First-principles data

## gas-phase dissociation W(CO)4(NMe3)⁺ (rearranged) → W(CO)3(NMe3) + CO⁺
ωB97M-V//ωB97X-D3(BJ) results
remark: not checked against measurements; far from the other functionals
dissociation energy at 0 K: 9.12 eV

## gas-phase dissociation CoCp(C4H6)⁺ → CoCp⁺ + 1,3-C4H6, ligand: butadiene
ωB97M-V//ωB97X-D3(BJ) results
remark: not checked against measurements; the double hybrid and the other functionals disagree
dissociation energy at 0 K: 2.48 eV

## gas-phase dissociation Mg(iPr)2⁻ → Mg(iPr) + iPr⁻
ωB97M-V//ωB97X-D3(BJ) results
remark: not checked against measurements
dissociation energy at 0 K: 2.56 eV

## gas-phase dissociation Zr(NHMe)(NMe2)3⁺ → Zr(NMe2)3 + NHMe⁺ (rearranged)
ωB97M-V//ωB97X-D3(BJ) results
remark: not checked against measurements
dissociation energy at 0 K: 3.14 eV

## gas-phase dissociation BMe2Ph⁺ → BMePh⁺ + CH3
ωB97M-V//ωB97X-D3(BJ) results
remark: not checked against measurements
dissociation energy at 0 K: 1.39 eV

## the gas-phase dissociation CoCp(CO)(SMe2)⁺ → Co(CO)(SMe2)⁺ + Cp
ωB97M-V//ωB97X-D3(BJ) results
remark: not checked against measurements; the double hybrid and the other functionals disagree
dissociation energy at 0 K: 2.91 eV

## gas-phase dissociation Co(EtCp)F⁺ → Co(EtCp)⁺ + F
ωB97M-V//ωB97X-D3(BJ) results
remark: not checked against measurements; a ground state's spin is unsure; spin-contaminated
dissociation energy at 0 K: 3.79 eV

## gas-phase dissociation Zr(SiH3)(NMe2)3⁺ → Zr(NMe2)3 + SiH3⁺
ωB97M-V//ωB97X-D3(BJ) results
remark: not checked against measurements
dissociation energy at 0 K: 3.61 eV

## gas-phase dissociation AsMe2(OSiMe3)⁻ (in loosely held pieces) → AsMe2 + OSiMe3⁻
ωB97M-V//ωB97X-D3(BJ) results
remark: not checked against measurements; the ion is at best metastable
dissociation energy at 0 K: 0.54 eV

## gas-phase dissociation Pt(OH)(dmap)⁺ → Pt(dmap) + OH⁺, dmap: 1-dimethylamino-2-propoxo
ωB97M-V//ωB97X-D3(BJ) results
remark: not checked against measurements
dissociation energy at 0 K: 9.69 eV

## the gas-phase dissociation Fe(C6H6)(C4H6)⁺ → Fe(C6H6)⁺ + 1,3-C4H6, ligand: butadiene
ωB97M-V//ωB97X-D3(BJ) results
remark: not checked against measurements; the double hybrid and the other functionals disagree; a structure keeps a stray imaginary mode
dissociation energy at 0 K: 1.86 eV

## gas-phase dissociation Hf(NHMe)(NMe2)3⁻ → Hf(NMe2)3 + NHMe⁻
ωB97M-V//ωB97X-D3(BJ) results
remark: not checked against measurements; the ion is at best metastable
dissociation energy at 0 K: 3.24 eV

## gas-phase dissociation BMe2(acac)⁺ → BMe(acac) + CH3⁺, acac: acetylacetonato
ωB97M-V//ωB97X-D3(BJ) results
remark: not checked against measurements
dissociation energy at 0 K: 4.02 eV

## gas-phase dissociation LaCp2Br⁻ → LaCp2 + Br⁻
ωB97M-V//ωB97X-D3(BJ) results
remark: not checked against measurements
dissociation energy at 0 K: 2.21 eV

## gas-phase dissociation Te(tBu)Cl⁻ → TeCl⁻ + tBu
ωB97M-V//ωB97X-D3(BJ) results
remark: not checked against measurements
dissociation energy at 0 K: 1.24 eV

## the gas-phase dissociation GaH2(hmds)⁻ → GaH2⁻ + hmds, hmds: bis(trimethylsilyl)amido
ωB97M-V//ωB97X-D3(BJ) results
remark: not checked against measurements
dissociation energy at 0 K: 3.34 eV

## gas-phase dissociation Mo(vtms)(CO)5⁺ → Mo(CO)5⁺ + SiMe3(vinyl), vtms: vinyltrimethylsilane
ωB97M-V//ωB97X-D3(BJ) results
remark: not checked against measurements; far from the other functionals
dissociation energy at 0 K: 1.82 eV

## gas-phase dissociation CoCp(vtms)⁻ → Co(vtms)⁻ + Cp, vtms: vinyltrimethylsilane
ωB97M-V//ωB97X-D3(BJ) results
remark: not checked against measurements; a ground state's spin is unsure; spin-contaminated
dissociation energy at 0 K: 4.34 eV

## the gas-phase dissociation BCl2(iPr-amd)⁻ → BCl2 + iPr-amd⁻, iPr-amd: N,N'-diisopropylacetamidinato
ωB97M-V//ωB97X-D3(BJ) results
remark: not checked against measurements
dissociation energy at 0 K: 3.71 eV

## CF3⁻ + Co(CO)3 fragmentation channel of gas-phase Co(CF3)(CO)3⁻
ωB97M-V//ωB97X-D3(BJ) results
remark: not checked against measurements; the double hybrid and the other functionals disagree
dissociation energy at 0 K: 2.39 eV

## gas-phase dissociation SbH2(OtBu)⁺ → SbH(OtBu) + H⁺
ωB97M-V//ωB97X-D3(BJ) results
remark: not checked against measurements; the ion is at best metastable
dissociation energy at 0 K: 7.51 eV

## NiPr2⁻ + MoF5 fragmentation channel of gas-phase MoF5(NiPr2)⁻
ωB97M-V//ωB97X-D3(BJ) results
remark: not checked against measurements
dissociation energy at 0 K: 4.63 eV

## the gas-phase dissociation Pt(CO)2(NMe3)⁺ → Pt(CO)(NMe3) + CO⁺
ωB97M-V//ωB97X-D3(BJ) results
remark: not checked against measurements
dissociation energy at 0 K: 7.80 eV

## gas-phase dissociation MgCp(tBu)⁻ → MgCp⁻ + tBu
ωB97M-V//ωB97X-D3(BJ) results
remark: not checked against measurements; the ion is at best metastable
dissociation energy at 0 K: 1.09 eV

## gas-phase dissociation Ti(NCO)(NMe2)3⁻ → Ti(NMe2)3⁻ + NCO
ωB97M-V//ωB97X-D3(BJ) results
remark: not checked against measurements; a ground state's spin is unsure
dissociation energy at 0 K: 5.78 eV

## gas-phase dissociation ScCl3(NMe3)⁺ (in loosely held pieces) → ScCl2(NMe3) + Cl⁺
ωB97M-V//ωB97X-D3(BJ) results
remark: not checked against measurements
dissociation energy at 0 K: 9.13 eV

## gas-phase dissociation PCl2(hmds)⁻ → PCl2⁻ + hmds, hmds: bis(trimethylsilyl)amido
ωB97M-V//ωB97X-D3(BJ) results
remark: not checked against measurements
dissociation energy at 0 K: 3.19 eV

## gas-phase dissociation BH2(SMe)⁺ → BH2 + SMe⁺ (rearranged)
ωB97M-V//ωB97X-D3(BJ) results
remark: not checked against measurements
dissociation energy at 0 K: 2.99 eV

## the gas-phase dissociation TeCl(OSiMe3)⁻ → TeCl + OSiMe3⁻
ωB97M-V//ωB97X-D3(BJ) results
remark: not checked against measurements
dissociation energy at 0 K: 2.06 eV

## gas-phase dissociation WCl5(NEt2)⁺ → WCl5⁺ + NEt2
ωB97M-V//ωB97X-D3(BJ) results
remark: not checked against measurements; the ion is at best metastable
dissociation energy at 0 K: 2.13 eV

## the gas-phase dissociation V(OH)(OEt)3⁺ → V(OEt)3⁺ + OH
ωB97M-V//ωB97X-D3(BJ) results
remark: not checked against measurements
dissociation energy at 0 K: 3.38 eV

## gas-phase dissociation MgCp2(OH2)⁺ → MgCp2 + H2O⁺
ωB97M-V//ωB97X-D3(BJ) results
remark: not checked against measurements
dissociation energy at 0 K: 5.45 eV